Calculated properties

rev-vdW-DF2 run on MgAsTe2Br in R-3m, No. 166 finished: E_form = -0.60 eV per atom
DFT-r2SCAN run on GdGa18B5N24 in P1, No. 1 finished: E_form = -0.64 eV per atom
DFT-HSE06 run on BS in R-3m, No. 166 finished: E_form = -0.47 eV per atom
r2SCAN+rVV10 run on Bi2O3 in Fd-3m, No. 227 finished: E_form = -1.29 eV per atom [expt.: Bi2O3 (P21/c): formation enthalpy = -1.19 eV/atom]
DFT-r2SCAN run on GdLu3O6 in Ia-3 finished: E_form = -3.82 eV per atom
DFT-r2SCAN run on Co2GaGe in Pmn2_1, No. 31 finished: E_form = -0.02 eV per atom
DFT-r2SCAN run on ZrN in P63/mmc finished: E_form = -1.95 eV per atom [expt.: ZrN (Fm-3m): formation enthalpy = -87 kcal/mol, or -1.89 eV/atom (298 K)]
DFT-r2SCAN run on NiHf31O64 in Cmm2 finished: E_form = -3.65 eV per atom